one-shot HSE06 on r2SCAN+rVV10 orbitals and geometries predicts that a free-standing (100) film of 6 cation layers cut from monoclinic (P21/c) Hf0.5Zr0.5O2 (Hf and Zr in alternate planes, with 1 × (O replaced by 2 Cl) on each face per 27 Å² cell) (remark: not checked against measurements; the k-mesh can miss a band edge) has an electron affinity E_vac − EC (bulk EC, avg. of both faces) of 4.29 eV.